{"compound": "BaSrBiScO6", "space_group": "R3", "method": "r²SCAN", "net magnetization [μ_B/atom]": 0.00}